DFT results

Within r2SCAN+rVV10//rev-vdW-DF2, the formation of Al(CH₃CH(CH₂)CH₃)* and Cl* from Al(CH₃CH(CH₂)CH₃)Cl* on the Al₃Sc(111) surface terminated by aluminum and scandium (remark: this method puts whole depositions too far uphill) is found to have a reaction energy (each species adsorbed separately) of 0.01 eV.
1.0×10²¹ cm⁻³ As-doped SiC (polytype 4H, P63mc, Si-site dopant fraction 2.08%) (charge-neutral periodic doping, quasicubic site bonded to 4 carbon atoms, cell fixed to the undoped r2SCAN lattice, dopant site symmetry 3m, no spin-orbit interaction) was studied in LAK on r2SCAN geometries (remark: not checked against measurements; another form is close in energy, and other methods may prefer it), where its dopant scattering potential for electrons (rms matrix element times cell volume, between states 1.18 Å⁻¹ apart and 0.00 eV from the band edge) equals 20 eV Å³.
SiI3OC(CH3)(CHC(CH3)(O)) adsorbed on Si-terminated MnP-type RhSi(011) (axes b < a < c) was studied in detailed balance with unit sticking on optB88-vdW//rev-vdW-DF2 (remark: the same calculation in rev-vdW-DF2 missed its lab check on binding energies; a lower, chelated state may have been missed), where its log10 of the desorption rate constant in s⁻¹ (200 °C) equals -7.9, its log10 of the desorption rate constant in s⁻¹ (300 °C) equals -3.1 and its log10 of the desorption rate constant in s⁻¹ (400 °C) equals 0.3.
the reaction MoOBr* → MoBr* + O* on Si-terminated Mo3Si(110) was studied in rev-vdW-DF2, where its Mo-O distance in the transition state (breaking bond) equals 2.41 Å, its magnitude of the transition state's imaginary frequency (rigid slab) equals 60 cm-1, its net Bader charge on the adsorbate in the transition state equals -1.16 e and its zero-point correction to the forward barrier equals -0.02 eV.
Within r2SCAN, an O atom (bonded to 2 In and 1 Ga; 2.87 Å from the defect) at interstitial H (charge -1; as H on metal; nearest metals Ga at 1.8 Å, In at 2.0 Å, In at 2.7 Å, In at 3.1 Å and In at 3.4 Å) in amorphous ternary oxide containing indium and gallium in a mole ratio of 1 to 1 (remark: not checked against measurements; a learned potential made the glass; usually not the lowest form at this charge; includes a lasting rearrangement of the glass; without the cell's charged background, about 0.2 eV higher per unit of positive charge; with the core hole its sign may differ) is found to have an initial-state O 1s binding-energy shift (relative to its element's mean in the defect-free film) of -0.27 eV and an initial-state O 1s binding-energy shift (relative to the same atom without the defect) of 0.09 eV.
N occupying the oxygen site in a-In₂O₃ was studied in HSE06 (remark: a learned potential made the glass; not checked against measurements, and a related check on crystals missed; a single hole may be bound too weakly), where its standard deviation over sites of the transition level (+1/0) equals 0.41 eV, its standard deviation over sites of the transition level (0/-1) equals 0.42 eV, its standard deviation over sites of the transition level above valence band (+1/0) equals 0.42 eV and its standard deviation over sites of the transition level above valence band (0/-1) equals 0.43 eV.
Within scalar-relativistic Hartree-Fock, a single gas-phase pair of neutral Ag and Bi atoms (head-on approach along the lowest potential curve found, at the stated c.m. energy) (remark: not checked against measurements) is found to have a distance of closest approach (at 300 eV) of 1.030 Å, a distance of closest approach (at 1000 eV) of 0.770 Å and a distance of closest approach (at 3000 eV) of 0.565 Å.
layered hexagonal (held flat) Al0.75Sc0.25N with La on 16.7% of the cation sites (stress-free, one quasi-random Al28Sc12La8N48 cell) was studied in r2SCAN+rVV10, where its volume per cation site equals 24.86 Å³ and its c/a ratio equals 1.273.
A C atom (bonded to H and 2 C; C-C 1.35 to 1.50 Å) of gaseous 1-isopropylcyclopentadiene (iPrCpH) (free molecule) was studied in PBEsol ΔSCF on r2SCAN+rVV10 geometries, where its core-level C 1s binding energy (from the vacuum level, calibrated to one measured line) equals 289.77 eV and its core-level C 1s binding-energy shift (relative to C bonded to 4 H in gaseous CH4) equals -1.07 eV.
Within r2SCAN+rVV10//rev-vdW-DF2, the loss of one H atom from adsorbed NHNH to the Pt(111) surface, leaving NHN* and H* (remark: not checked against measurements) is found to have a reaction energy (each species adsorbed separately) of -0.23 eV.
Al–CH₃CH(CH₂)CH₃ bond cleavage in Al(CH₃CH(CH₂)CH₃)(Cp)* to give Al(Cp)* and CH₃CH(CH₂)CH₃* on the Al/Ir-terminated (110) surface of IrAl was studied in rev-vdW-DF2 (remark: this method puts whole depositions too far uphill), where its reaction energy (each species adsorbed separately) equals 0.34 eV.
the gas-phase reaction BMe2(StBu) → BMe2 + StBu was studied in a collision-limit estimate on ωB97M(2)//PBE0-D3(BJ) (remark: not checked against measurements), where its log10 of an upper bound on the high-pressure rate constant in s⁻¹ (200 °C) equals -29.1, its log10 of an upper bound on the high-pressure rate constant in s⁻¹ (300 °C) equals -20.6 and its log10 of an upper bound on the high-pressure rate constant in s⁻¹ (400 °C) equals -14.6.